Calculated properties

wurtzite-stannite Cu2CdGeSe4 by DFT (r2SCAN) => effective hole mass parallel to a 0.38 m0, hole effective mass along b 1.4 m0, hole effective mass along [001] 1.5 m0
K3PrPm2O6 (C2/m) by DFT (r2SCAN) (remark: 4f levels left out) => energy above the convex hull 1 meV atom⁻¹, density 5.05 g/cm³